LAK on r2SCAN geometries run on amorphous Ga-Zn mixed oxide with a molar Ga-to-Zn ratio of 2:1, O atom (bonded to 1 Ga and 2 Zn; 2.85 Å from the defect) at interstitial H (charge -1; as H on metal; nearest metals Zn at 1.7 Å, Zn at 1.7 Å, Ga at 2.5 Å, Ga at 3.1 Å and Ga at 3.3 Å) (remark: such values missed their lab check; a learned potential made the glass; usually not the lowest form at this charge; includes a lasting rearrangement of the glass) finished: quadrupole coupling C_Q of ¹⁷O = 4.50 MHz
HSE06 on r2SCAN geometries run on a-In–Ga–Zn–O with cation ratio In:Ga:Zn = 2:3:1, O atom (bonded to 3 In and 1 Zn; 2.73 Å from the defect) at an O vacancy holding two H (charge 0; as two H on metals; the missing O was bonded to 1 In and 2 Ga; nearest metals Ga at 2.0 Å, In at 2.1 Å, Ga at 2.5 Å, In at 3.0 Å and Ga at 3.4 Å) (remark: such values missed their lab check; a learned potential made the glass) finished: quadrupole coupling C_Q of ¹⁷O = -1.70 MHz
HSE06 on r2SCAN geometries run on amorphous In-Zn mixed oxide with a molar In-to-Zn ratio of 1:1, O atom (bonded to 2 In and 2 Zn; 3.82 Å from the defect) at interstitial H (charge +1; as a hydroxyl; nearest metals Zn at 2.5 Å, Zn at 2.5 Å, In at 2.6 Å, Zn at 2.9 Å and Zn at 2.9 Å) (remark: such values missed their lab check; a learned potential made the glass) finished: quadrupole coupling C_Q of ¹⁷O = 2.08 MHz
HSE06 on r2SCAN geometries run on amorphous Ga-Zn mixed oxide with a molar Ga-to-Zn ratio of 5:1, O atom (bonded to 2 Ga and 1 Zn at 1.83 to 1.95 Å) (the higher in coupling of 2 such), pristine, quenched model 8 (remark: such values missed their lab check; a learned potential made the glass) finished: quadrupole coupling C_Q of ¹⁷O = 5.52 MHz
LAK on r2SCAN geometries run on amorphous In-Ga mixed oxide with a molar In-to-Ga ratio of 1:2, O atom (bonded to 2 In and 1 Ga; to 1 In and 2 Ga without the defect; 3.30 Å from the defect) at an O vacancy with two H 3.5 and 4.1 Å away (charge 0; as two H on metals; the missing O was bonded to 1 In and 2 Ga; the metals nearest to the vacant site are Ga at 2.0 Å, In at 2.0 Å, Ga at 2.3 Å, In at 3.0 Å and In at 3.5 Å) (remark: such values missed their lab check; a learned potential made the glass) finished: quadrupole coupling C_Q of ¹⁷O = 4.96 MHz
DFT (r2SCAN) run on amorphous In-Ga mixed oxide with a molar In-to-Ga ratio of 1:5, O atom (bonded to 3 Ga at 1.84 to 1.89 Å) (the 3rd highest in coupling of 3 such), pristine, quenched model 6 (remark: such values missed their lab check; a learned potential made the glass) finished: quadrupole coupling C_Q of ¹⁷O = 5.29 MHz, field-gradient asymmetry η = 0.45
HSE06 on r2SCAN geometries run on a-In–Ga–Zn–O with cation ratio In:Ga:Zn = 1:3:2, O atom (bonded to 2 Ga and 1 Zn at 1.82 to 1.95 Å), pristine, quenched model 8 (remark: such values missed their lab check; a learned potential made the glass) finished: quadrupole coupling C_Q of ¹⁷O = 4.75 MHz
HSE06 on r2SCAN geometries run on amorphous In-Zn mixed oxide with a molar In-to-Zn ratio of 1:5, O atom (bonded to 4 Zn; 3.95 Å from the defect) at interstitial H (charge +1; as a hydroxyl; nearest metals Zn at 2.4 Å, Zn at 2.4 Å, Zn at 2.6 Å, Zn at 2.6 Å and In at 2.7 Å) (remark: such values missed their lab check; a learned potential made the glass) finished: quadrupole coupling C_Q of ¹⁷O = -2.96 MHz
LAK on r2SCAN geometries run on amorphous In-Zn mixed oxide with a molar In-to-Zn ratio of 2:1, O atom (bonded to 3 In and 1 Zn; 3.00 Å from the defect) at an O vacancy holding one H (charge -1; as H on metal; the missing O was bonded to 3 In and 1 Zn; nearest metals In at 1.9 Å, In at 2.1 Å, In at 2.6 Å, Zn at 2.7 Å and In at 2.9 Å) (remark: such values missed their lab check; a learned potential made the glass; it may ionize in a larger cell; metals trap two of the electrons, and in HSE06 such forms are almost never as stable as charge +1) finished: quadrupole coupling C_Q of ¹⁷O = 1.04 MHz
LAK on r2SCAN geometries run on a-In–Ga–Zn–O with cation ratio In:Ga:Zn = 3:2:1, O atom (bonded to 1 In and 2 Ga; 2.70 Å from the defect) at an O vacancy with two H 2.1 and 4.1 Å away (charge +2; as one H on metal and a hydroxyl; the missing O was bonded to 1 In and 2 Ga; the metals nearest to the vacant site are Ga at 2.4 Å, In at 2.5 Å, Ga at 2.6 Å, In at 3.2 Å and In at 3.3 Å) (remark: such values missed their lab check; a learned potential made the glass; the sign means little, as η is near 1) finished: quadrupole coupling C_Q of ¹⁷O = -3.80 MHz
LAK on r2SCAN geometries run on amorphous In-Ga-Zn oxide (In:Ga:Zn = 5:1:3), O atom (bonded to 2 In and 2 Zn; 2.55 Å from the defect) (the lower in coupling of 2 such) at an O vacancy with one H 3.0 Å away (charge -1; as H on metal; the missing O was bonded to 1 Ga and 2 Zn; the metals nearest to the vacant site are Ga at 1.6 Å, Zn at 1.7 Å, Zn at 2.0 Å, Zn at 3.0 Å and Zn at 3.2 Å) (remark: such values missed their lab check; a learned potential made the glass; it may ionize in a larger cell; metals trap two of the electrons, and in HSE06 such forms are almost never as stable as charge +1) finished: quadrupole coupling C_Q of ¹⁷O = 1.12 MHz
HSE06 on r2SCAN geometries run on amorphous In-Ga oxide (In:Ga = 1:1), O atom (bonded to 1 In and 2 Ga; 3.21 Å from the defect) at interstitial H (charge -1; as a hydroxyl; nearest metals Ga at 2.4 Å, In at 2.5 Å, In at 2.6 Å, Ga at 2.6 Å and Ga at 2.8 Å) (remark: such values missed their lab check; a learned potential made the glass; it may ionize in a larger cell; metals trap two of the electrons, and in HSE06 such forms are almost never as stable as charge +1; includes a lasting rearrangement of the glass) finished: quadrupole coupling C_Q of ¹⁷O = 5.50 MHz
DFT (r2SCAN) run on In₂O₃ (amorphous), O atom (bonded to 4 In at 2.07 to 2.28 Å) (the lower in coupling of 2 such), pristine, quenched model 6 (remark: such values missed their lab check; a learned potential made the glass) finished: quadrupole coupling C_Q of ¹⁷O = -2.22 MHz, field-gradient asymmetry η = 0.64
DFT (r2SCAN) run on a-In–Ga–Zn–O with cation ratio In:Ga:Zn = 5:1:6, O atom (bonded to 1 In and 2 Zn; to 2 In and 2 Zn without the defect; 3.49 Å from the defect) at an O vacancy with one H 3.2 Å away (charge -1; as H on metal; the missing O was bonded to 1 In, 1 Ga and 1 Zn; the metals nearest to the vacant site are In at 1.7 Å, In at 2.0 Å, In at 2.3 Å, Zn at 2.3 Å and Zn at 3.7 Å) (remark: such values missed their lab check; a learned potential made the glass; the structure isn't a minimum in HSE06; metals trap two of the electrons, and in HSE06 such forms are almost never as stable as charge +1) finished: quadrupole coupling C_Q of ¹⁷O = 2.78 MHz, field-gradient asymmetry η = 0.40
DFT (r2SCAN) run on amorphous Ga-Zn mixed oxide with a molar Ga-to-Zn ratio of 1:2, O atom (bonded to 2 Ga and 2 Zn at 1.87 to 2.25 Å), pristine, quenched model 7 (remark: such values missed their lab check; a learned potential made the glass) finished: quadrupole coupling C_Q of ¹⁷O = -3.98 MHz, field-gradient asymmetry η = 0.58
LAK on r2SCAN geometries run on a-In–Ga–Zn–O with cation ratio In:Ga:Zn = 1:4:1, O atom (bonded to 1 In and 2 Ga; 2.53 Å from the defect) at an O vacancy holding two H (charge 0; as two H on metals; the missing O was bonded to 1 In, 1 Ga and 2 Zn; nearest metals Zn at 1.9 Å, Zn at 2.0 Å, In at 2.2 Å, Ga at 2.3 Å and Ga at 3.6 Å) (remark: such values missed their lab check; a learned potential made the glass; includes a lasting rearrangement of the glass) finished: quadrupole coupling C_Q of ¹⁷O = 4.52 MHz